Simulation summary

| formula | case | method | remark | polar cation–anion off-centring along the film normal in cation layer 1 [angstrom] | polar cation–anion off-centring along the film normal in cation layer 2 [angstrom] | polar cation–anion off-centring along the film normal in cation layer 3 [angstrom] | polar cation–anion off-centring along the film normal in cation layer 4 [angstrom] | polar cation–anion off-centring along the film normal in cation layer 5 [angstrom] | polar cation–anion off-centring along the film normal in cation layer 6 [angstrom] |
|---|---|---|---|---|---|---|---|---|---|
| shorted MIM capacitor with a wurtzite Al0.67Sc0.33N(0001) dielectric and W(110) electrodes | 8 cation planes thick, ordered alloy with zigzag chains of the rarer cation, bcc W strained to fit the film, abrupt single-domain model, with 1/3 N added for each outermost cation at its top interface, polarized away from the top interface, planes counted from the interface that the polarization points away from | r²SCAN+rVV10 | not checked against measurements | 0.51 | 0.51 | 0.51 | 0.51 | 0.51 | 0.51 |